DFT results

Pu2USr3P6 in C2/m by r2SCAN+rVV10 -> heat of formation -1.36 eV atom⁻¹
Pb3CoLa5 in P63/mcm by r2SCAN -> heat of formation -0.60 eV atom⁻¹
TaZrB3 in Cmcm by r2SCAN -> heat of formation -0.96 eV atom⁻¹
Bi6PbBa3Se13 in P21/m by r2SCAN+rVV10 -> heat of formation -1.01 eV atom⁻¹
Cs4RhO5 in I4 by r2SCAN -> heat of formation -1.21 eV atom⁻¹
SrPdO(AsO4) in C2/c by r2SCAN -> heat of formation -1.66 eV atom⁻¹
In3PdLa4 in P4/mmm by r2SCAN -> heat of formation -0.66 eV atom⁻¹
Eu2PdSi3 in P6/mmm by r2SCAN -> heat of formation -0.81 eV atom⁻¹
SrCa7Mn7CrO21 in P1 by r2SCAN+U -> heat of formation -2.56 eV atom⁻¹
Mn2SO5H2 in Pnma by r2SCAN+U -> heat of formation -1.59 eV atom⁻¹
NiY2 in Pnma by r2SCAN -> heat of formation -0.24 eV atom⁻¹
Mg2Zr in Cmcm by r2SCAN -> heat of formation 0.06 eV atom⁻¹
YAu6Sn in C2/m by r2SCAN -> heat of formation -0.37 eV atom⁻¹
Fr2HgF4 in I4/mmm by r2SCAN -> heat of formation -2.36 eV atom⁻¹
Ti2IrSe6 in C2/m by r2SCAN+rVV10 -> heat of formation -0.97 eV atom⁻¹
Li2H4TeO6 in C2/c by r2SCAN+rVV10 -> heat of formation -1.44 eV atom⁻¹
Rh3Y2Ca in P4/mmm by r2SCAN -> heat of formation -0.72 eV atom⁻¹
Cr4RhIr3 in Pmma by r2SCAN -> heat of formation -0.21 eV atom⁻¹
MnRh3In2 in P-3m1 by r2SCAN -> heat of formation -0.54 eV atom⁻¹
Ga2ZnCu6 in C2/m by r2SCAN -> heat of formation -0.08 eV atom⁻¹
SrAl2Se4 in Cccm by r2SCAN+rVV10 -> heat of formation -1.47 eV atom⁻¹
W3Ta4Ti in Pmmm by r2SCAN -> heat of formation -0.06 eV atom⁻¹
Pt4RhRu4 in I4/mmm by r2SCAN -> heat of formation -0.03 eV atom⁻¹
CuPr4LiO8 in Cmmm by r2SCAN -> heat of formation -2.94 eV atom⁻¹
Cu2K2CsF7 in I4/mmm by r2SCAN -> heat of formation -2.43 eV atom⁻¹
skutterudite Os4CeAs12 by r2SCAN -> heat of formation -0.43 eV atom⁻¹
Pd2Ca3Ge7 in Cmmm by r2SCAN -> heat of formation -0.48 eV atom⁻¹
La10Ge3Te3 in P-62m by r2SCAN -> heat of formation -1.07 eV atom⁻¹
Rh9Ni2Fe in P4/mmm by r2SCAN -> heat of formation -0.02 eV atom⁻¹
Co3Ni2Ir2 in C2/m by r2SCAN -> heat of formation 0.04 eV atom⁻¹
TiMg in P4/nmm by r2SCAN -> heat of formation 0.03 eV atom⁻¹
PtCeBr6 in C2/m by r2SCAN+rVV10 -> heat of formation -1.14 eV atom⁻¹